Calculated properties

| formula | case | method | remark | result |
|---|---|---|---|---|
| clean Co(0001) | reaction Ru(acac)3 → C15H20O6Ru* + H* (by C-H scission; Ru(acac)3 = tris(acetylacetonato)ruthenium), 1.47 nm² cell | r2SCAN+rVV10 | not checked against measurements | energy change of reaction from isolated reactants to adsorbed products -2.37 eV |
| clean Cu(111) | reaction [C2H3O2]* + HfCp2Me2 → Me* + [C2H3O2]Hf(C5H5)2Me* (HfCp2Me2 = bis(cyclopentadienyl)dimethylhafnium) at a full inhibitor layer of acetic acid (bound by AcOH → C2H3O2* + ½ H2; 6.7 per nm²), 1.48 nm² cell, gas at 10 Pa | transition-state theory on optB88-vdW//r2SCAN+rVV10 | not checked against measurements; with estimated vibrations | activation energy of the reaction from the adsorbed state, from the local Arrhenius slope at 250 °C 1.84 eV; log10(k/s⁻¹) from the adsorbed state at 250 °C -5.7; log10 γ (γ = reaction probability per collision) at 250 °C -18.9 |
| model Ru native oxide: disordered RuO2 overlayer on Ru(0001), 3.8 OH per nm² | reaction Ti(NMe2)4 → Ti(NMe2)3* + NMe2* (Ti(NMe2)4 = tetrakis(dimethylamido)titanium), 1.57 nm² cell | r2SCAN+rVV10 | this method missed its lab check on barriers; one patch of a glass that a learned potential made; other bonds change too | ETS relative to the separated reactants -2.12 eV |
| a-Si2N2O with NH2, OH and NH surface densities of 1.7, 3.4 and 3.4 nm⁻² | reaction O-H* + Ru(EtCp)2 → O-Ru(EtCp)* + EtCpH (Ru(EtCp)2 = bis(ethylcyclopentadienyl)ruthenium) at a full inhibitor layer of (dimethylamino)trimethylsilane (bound by SiMe3(NMe2) + H* → SiC3H9* + C2H7N; 2.5 per nm²), less one molecule per cell,, 1.18 nm² cell | r2SCAN+rVV10 | not checked against measurements; its edge-sharing tetrahedra may be unusually reactive; one patch of a glass that a learned potential made; the slab has a lower form | ETS relative to the separated reactants 1.95 eV; activation barrier from the adsorbed state 2.73 eV; ΔETS = ETS(with inhibitor) − ETS(without inhibitor), best site on each surface 0.78 eV; energy change of reaction from isolated reactants to adsorbed products 1.41 eV; reaction energy including product desorption, relative to the separated reactants 2.05 eV |
| bare W(110) | reaction Mo(cht)(CO)3 → Mo(cht)(CO)2* + CO* (Mo(cht)(CO)3 = tricarbonyl(cycloheptatriene)molybdenum) at a full inhibitor layer of aniline (bound by aniline → C6H6N* + ½ H2; 2.7 per nm²), 1.48 nm² cell, gas at 10 Pa | transition-state theory on optB88-vdW//r2SCAN+rVV10 | not checked against measurements; from a constrained structure, not a true saddle; the product can fall back, so it assumes a further step that takes 1 s; with estimated vibrations | log10(net TOF / s⁻¹) at 150 °C, without competing reactions 2.5; log10(net TOF / s⁻¹) at 250 °C, without competing reactions -1.4; log10(net TOF / s⁻¹) at 350 °C, without competing reactions -4.1 |
| NH2/H-terminated Si(100)-(2×1) (one of each per dimer, all NH2 on the same side of the dimer row) | reaction [C4H9S]* + Ru(tmm)(CO)3 → [C4H9S]Ru(tmm)(CO)2* + CO (Ru(tmm)(CO)3 = tricarbonyl(trimethylenemethane)ruthenium) at a full inhibitor layer of butanethiol (bound by BuSH + NH2* → C4H9S* + NH3; 3.4 per nm²), 1.18 nm² cell, gas at 10 Pa | transition-state theory on rev-vdW-DF2//r2SCAN+rVV10 | not checked against measurements; a spectator ligand has slipped on or left its metal; an unconfirmed saddle; with estimated vibrations | activation energy of the reaction from the adsorbed state, from the local Arrhenius slope at 250 °C 2.12 eV; log10(k/s⁻¹) from the adsorbed state at 250 °C -6.7; log10(k_rev/s⁻¹) at 250 °C 4.0; log10 γ (γ = reaction probability per collision) at 250 °C -21.5 |
| bare TiN(100) | reaction [C5HF6O2]* + Mo(CO)6 → [C5HF6O2]Mo(CO)5* + CO at a full inhibitor layer of hexafluoroacetylacetone (enol) (bound by Hhfac → C5HO2F6* + ½ H2; 2.8 per nm²), 1.78 nm² cell, gas at 10 Pa | transition-state theory on r2SCAN+rVV10 | not checked against measurements; from a constrained structure, not a true saddle; its electronic state is in doubt; the final products' energy is unknown; with estimated vibrations | log10(net TOF / s⁻¹) at 150 °C, without competing reactions -51.1; log10(net TOF / s⁻¹) at 250 °C, without competing reactions -41.7; log10(net TOF / s⁻¹) at 350 °C, without competing reactions -35.3 |
| hydroxylated monoclinic ZrO2(-111), with 4.5 bridging OH per nm² | reaction Ru(cymene)(chd) → Ru(cymene)* + chd (Ru(cymene)(chd) = (1,3-cyclohexadiene)(p-cymene)ruthenium), 1.33 nm² cell | r2SCAN+rVV10 | this method missed its lab check on barriers; a higher saddle may lie on the way; a lower path may exist; an approximate top, which may be no true saddle; crowded by its periodic images; other bonds change too | activation barrier from the adsorbed state 2.48 eV; ETS relative to the separated reactants 1.28 eV |